Calculated properties

[BLYP] TaMoN2 in P-6m2: density of states within about 0.2 eV of the Fermi energy = 0.455 states/eV per atom